Computed values

Compound  Symmetry  Method  Remark  ΔH_mix relative to ZrMoO5 (Pm) and ZrWO5 (Pm) [meV atom⁻¹]
Mo1 O10 W1 Zr2  Cm  MACE-MPA-0 (machine-learned potential)  doubtful: the cell and its end members may not have kept one structure  0.456